Simulation summary

interstitial H at the coincidence interface of tetragonal MoSi2(110) with Si-terminated 3C-SiC(111), one solute atom per 0.71 nm², matched at 4:9 surface cells, rotated by 0.1°, SiC strained by -2% and -2.3%; r2SCAN (remark: not checked against measurements; an idealized interface, with no sites tried inside the SiC; includes a transfer of charge that parted faces wouldn't have); EFS^seg, bulk MoSi2 interstitial site to SiC fracture surface (negative if bound): -2.83 eV
interstitial H at the coincidence interface of tetragonal MoSi2(110) with bcc Ta(110), one solute atom per 1.06 nm², matched at 3:7 surface cells, rotated by 24.7°, Ta strained by 1.4% and -3.1%; r2SCAN (remark: not checked against measurements; an idealized interface, with no sites tried inside the Ta; the conductor would break within itself first); ΔEFS of an interstitial solute, bulk MoSi2 site to MoSi2 fracture surface (negative if bound): -1.58 eV